Calculated properties

At the DFT (r2SCAN) level, LaFeGa₄ (Pmma, no. 51) shows a mean La Bader volume of 22.5 Å^3, a mean Fe Bader volume of 14.4 Å^3 and a mean Ga Bader volume of 18.4 Å^3.